Calculated properties

When Mg(BF4)2 (C2/m) is calculated with r²SCAN, the temperature coefficient of the conduction band edge at 300 K (fixed lattice) is -0.52 meV/K, the ZPR_c at fixed lattice constants is -298 meV and the phonon-induced CBM shift at T = 300 K in a fixed cell is -393 meV.